Simulation summary

Mn2(CO3)3 (manganic carbonate) in P-1 / r2SCAN+U / electrons per atom (filled shells, Mn 3d) 4.9 / band centre from the valence band top (filled shells, Mn 3d) -3.55 eV / electrons per atom (filled shells, C 2p) 1.4 / band centre from the valence band top (filled shells, C 2p) -6.54 eV / electrons per atom (filled shells, O 2p) 4.8 / band centre from the valence band top (filled shells, O 2p) -3.83 eV
C13H14Cl2N2Zn in P21/m / r2SCAN + spin-orbit coupling / valence spin splitting 0.00 meV / valence spin splitting coefficient α 0.00 eV Å / conduction spin splitting 0.00 meV / conduction spin splitting coefficient α 0.00 eV Å
MgHfSn2 in R-3m / DFT (r2SCAN) / quadrupole coupling size (Hf) 779 MHz / highest NQR line (Hf) 167 MHz / field gradient Vzz (Sn) -22.7 ×10²¹ V/m² / field gradient's asymmetry (Sn) 0.00
ScSe (scandium monoselenide) in P-6m2 / DFT (r2SCAN) / absorption of a small sphere in water (400 to 700 nm) 14 μm²/μm³ / absorption of a small sphere in water (700 to 1350 nm) 4.8 μm²/μm³